Computed values

formula & space group & system & functional & calculated VBM–CBM gap [eV] \\
\hline
TaW$_{3}$Nb & Fmm2 & - & WC & 0.00 \\
Mg$_{2}$ZrRh(100) surface & I4/mmm & 10.7 Å film & r2SCAN+SOC & 0.00 \\